DFT results

## hydroxylated (0001) surface of α-Al2O3 with a bridging OH density of 15.3 nm⁻², Al atom (bonded to 2 C and Cl, and to O of the surface) of intact adsorbed AlMe2Cl, coverage 0.73 per nm²
r2SCAN on r2SCAN+rVV10 geometries results
Bader atomic charge q(Al) in the electronic ground state: 2.35 e
net Bader charge of the core-ionized aluminum atom, core-hole charge included: 2.48 e
ΔN_Bader of the adsorbate (core-hole state minus ground state, overestimates charge transfer): 0.17

## wurtzite AlN (space group P63mc), S on N's site next to a vacancy of N, charge 0
r2SCAN results
net Bader charge of one aluminum atom located 1.4 Å from the centre of the defect: 1.02 e
net Bader charge of one aluminum atom located 2.3 Å from the centre of the defect: 1.75 e
net Bader charge of one aluminum atom located 2.4 Å from the centre of the defect: 1.67 e
average Bader charge of 2 N atoms 2.7 Å from the defect center: -2.40 e
net Bader charge of one aluminum atom located 2.7 Å from the centre of the defect: 2.37 e
net Bader charge of one nitrogen atom located 2.8 Å from the centre of the defect: -2.41 e